Al2Ga (space group No. 164) | PET-MAD-S 1.6 (machine-learned potential) | volume 16.2 Å³ per atom
InAl2ScO6 (space group No. 146) | DFT-PBE | hole mass (harmonic mean over directions) 2.139 m_e
Co2NiCu2 (space group R3m) | LAK (remark: doubtful: it includes the strain energy of another functional's geometry) | formation energy 0.09 eV per atom
NbZrNO3 (space group No. 4) | SCAN (remark: doubtful: it includes the strain energy of another functional's geometry) | formation energy -2.80 eV per atom
NiClI (space group R3m), at 4 GPa | PET-OMat-S+D3(BJ) (machine-learned potential) (remark: without LO-TO splitting) | highest zone-center phonon frequency 249 cm⁻¹
AlAuF4 (space group No. 65) | HSE06@PBE | theoretical band gap 1.79 eV
Si3GeO8 (space group P2) | LAK | volume 8.1 Å³ per atom
WSnNa2O6 (space group No. 148) | DFT-PBEsol | formation energy -2.02 eV per atom